Simulation summary

## VCr2B4 (015) in Immm
r2SCAN results
electron work function: 4.79 eV

## CaPtZn in Pnma
r²SCAN+rVV10 results
calculated density: 8.59 g cm⁻³
E_coh: 4.17 eV per atom
DOS at EF: 0.32 per eV per atom

## La3GaN in I4/mcm, no spin
r2SCAN results
ΔHf: -0.96 eV per atom

## Sr3CrN4 in Pbca
r2SCAN results
bulk modulus B: 72 GPa